Simulation summary

(110)-oriented rutile SnO$_2$ with a bare surface, top Sn atom (originally bonded to 5 O) carrying 2 SCH3 (the surface has 2 H on its O atoms), 1.29 nm^2 surface supercell / r2SCAN+rVV10 (remark: a state may be metastable; sensitive to the slab's thickness) / Bader charge of the Sn atom 2.22 e / total Bader charge of the ligands -0.62 e / outward displacement of the Sn atom 0.86 Å / length of the Sn atom's shortest bond to the surface 2.11 Å / number of the Sn atom's remaining bonds to the surface 4
normal spinel magnesium aluminium oxide, $\mathrm{Sn_{Al}}$ defect / r2SCAN meta-GGA / Bader charge of the Sn atom (defect charge +1) 2.55 e / Bader charge of the Sn atom (defect charge -1) 1.36 e
H-passivated diamond(001) (2×1), neutral Sn atom on C's site, periodic surface cell, 1.01 nm² / r2SCAN+rVV10 / Bader charge of the Sn atom (in the ninth atomic layer) 1.77 e
SnF$_4$ (001), top Sn atom (originally bonded to 6 F) carrying 3 NMe2 (the surface has 3 F fewer), 1.65 nm^2 surface supercell / r2SCAN+rVV10 (remark: a state may be metastable) / Bader charge of the Sn atom 2.38 e / total Bader charge of the ligands -0.92 e / outward displacement of the Sn atom 1.43 Å / length of the Sn atom's shortest bond to the surface 2.02 Å / number of the Sn atom's remaining bonds to the surface 3